Simulation summary

* interstitial O near the interface of amorphous HfO2 on amorphous SiO2, 4.0 Å into the amorphous SiO2 from interface 1, bonded to 2 O at charge +2, bonded to 3 Hf at charge -2: TASK (remark: one site in one model; a metastable level in HSE06; the defect moves or rebonds away from this site; its depth differs with its charge; the same calculation in HSE06 missed its lab check) Et − Ev (0/-1), a-HfO2 0.97 eV
* O-deficient site (V_O) with 2 F added, close to the a-HfO2/a-Al2O3 interface, 0.1 angstroms inside the Al2O3 (amorphous) from interface 1: r2SCAN (remark: one site in one model; a metastable level in HSE06; includes a wider rearrangement of the stack; involves a charge at which the stack's own anions bond to each other; its depth differs with its charge; the same calculation in HSE06 missed its lab check) Et − Ev (+2/+1), a-HfO2 0.57 eV